DFT results

r2SCAN+rVV10 gives C6H4Cl2CoN2 (Pnma) a mean electron mass of 21.00 m_e. r2SCAN+rVV10 gives C16H24Cl4N2Pd (C2) a mean electron mass of 3.20 m_e. r2SCAN predicts that Mn4P6ON12 (I-43m) has a mean electron mass of 1.30 m_e. r2SCAN gives Zn2SnS4 (I-42m) a mean electron mass of 0.30 m_e. r2SCAN gives Pr2Mn3Sb4S12 (P-1) a mean electron mass of 0.64 m_e. r2SCAN predicts that Sr3CaRhO6 (R-3c) has a mean electron mass of 6.10 m_e. r2SCAN predicts that PbGa2O5 (Cmcm) has a mean electron mass of 0.23 m_e. r2SCAN+rVV10 gives C8H16LiNO (P-1) a mean electron mass of 2.20 m_e. r2SCAN+U gives CsMnCr2O8 (P-1) a mean electron mass of 25.00 m_e. r2SCAN+rVV10 predicts that YScBr3 (C2/m) has a mean electron mass of 2.10 m_e. r2SCAN predicts that Ra2PbTeO6 (Fm-3m) has a mean electron mass of 0.38 m_e. r2SCAN gives Li4NpS5 (I4/m) a mean electron mass of 3.00 m_e.